Simulation summary

Q: What does PBE0-D3(BJ)/SMD//B3LYP-D4 give for the reaction of the WO$_3$ model cluster WO$_2$(OH)-OWO$_2$OH with HF$_2$⁻ and NH$_4$⁺ in water that breaks the W–O bond (microsolvated by 3 additional H2O, c(preassociated etchant) = 1 mol/L, entering ligand first adds to the metal center) (remark: this method missed its lab check; the vibrations don't confirm a saddle; includes the metal's uptake of water; the metal may hold too few waters; forms with a further bridge, which can be much lower, were left out)?
A: The Gibbs energy of the third transition state relative to the separated reactants (W-O breaks, 25 °C) is -33.9 kJ/mol.

Q: What does PBEsol ΔSCF on r2SCAN+rVV10 geometries give for a Cl atom (bonded to Cl, and to Hf of the surface; accepting an H bond from O) of intact adsorbed Cl2 on monoclinic HfO$_2$(001) hydroxylated to 7.6 bridged OH groups/nm² (adsorbate coverage of 0.95 per nm²) (remark: not checked against measurements; less sure, as electrons probably drifted into a level that the hole pulls down)?
A: The core-level Cl 2p3/2 binding-energy shift (relative to Cl bonded to Cl in gaseous Cl2) is -2.14 eV.

Q: What does HSE06 ΔSCF on r2SCAN+rVV10 geometries give for an O atom (bonded to C and Si of the surface) of adsorbed atomic O on 4H-SiC(000-1), with one H on each top C atom (coverage 1.02 per nm²) (remark: at best metastable, as a reacted form is lower; a bond of the surface opens)?
A: The core-level O 1s binding energy (from the vacuum level of the adsorbate-free surface, calibrated to one measured line) is 534.59 eV.

Task: estimate the LAK on r2SCAN geometries result for an O atom (bonded to 3 Ga; 2.41 Å from the defect) at an O vacancy (charge 0; the missing O was bonded to 3 Ga; nearest metals Ga at 1.4 Å, Ga at 1.8 Å, Ga at 2.2 Å, Ga at 2.8 Å and Ga at 3.0 Å) in amorphous Ga$_2$O$_3$ (a-Ga$_2$O$_3$) (remark: such values missed their lab check; a learned potential made the glass).
Answer: quadrupole coupling C_Q of ¹⁷O 4.47 MHz

Q: What does ωB97M-V//ωB97X-D3(BJ) give for the gas-phase dissociation SbCl2(NiPr2)⁻ → SbCl(NiPr2)⁻ + Cl (remark: not checked against measurements)?
A: The dissociation energy at 0 K is 3.31 eV.

Q: What does r2SCAN meta-GGA give for an O atom (bonded to 3 In; 3.42 Å from the defect) at an O vacancy holding two H (charge 0; as two H on metals; the missing O was bonded to 3 In; nearest metals In at 1.8 Å, In at 2.2 Å, In at 2.3 Å, In at 3.1 Å and In at 3.3 Å) in a-In-Zn-O (cation ratio In:Zn = 5:1) (remark: such values missed their lab check; a learned potential made the glass; includes a lasting rearrangement of the glass)?
A: The quadrupole coupling C_Q of ¹⁷O is 5.00 MHz and the field-gradient asymmetry η is 0.38.

Q: What does ωB97M-V//ωB97X-D3(BJ) give for the gas-phase ligand exchange GaH(CH3)2 + AlH3 → GaH2(CH3) + AlH2(CH3)?
A: The Eckart tunneling factor at the highest transition state (100 °C) is 1, the Eckart tunneling factor at the highest transition state (200 °C) is 1, the Eckart tunneling factor at the highest transition state (300 °C) is 1 and the Eckart tunneling factor at the highest transition state (400 °C) is 1.

Task: estimate the BEEF-vdW on rev-vdW-DF2 geometries result for an ordered monolayer of the thiol C11H24S (R-SH → RS* + H*, R = undecyl, H* on a surface anion) on uncovered (110) surface of TiO$_2$ with the rutile structure (2.61 molecules/nm², 1 per cell) (remark: not checked against measurements; sensitive to the slab's thickness).
Answer: reaction energy per molecule (from the uncoated surface and the gas, negative if favourable) -1.09 eV